| compound | space group | case | theory | remark | limiting barrier from CdTe by G0W0 [eV] |
|---|---|---|---|---|---|
| Ba2ZnGe2O7 | P-421m | (101) surface | band alignment in G0W0 (on r²SCAN's bands) | about 0.6 eV more on a face of like energy | 1.20 |